Calculated properties

Compound; Symmetry; Case; Method; Substitution energy E_sub [eV]
WAl5; P6322; Rh substituting for W, 1 in 8; MACE-MPA-0 (machine-learned potential); -0.90
ordered In₀.₅Ga₀.₅S₀.₅Te₀.₅; P6̄m2, hexagonal; Te-site Sb (Sb(Te)), 1 in 8; r2SCAN+D3(BJ); 1.12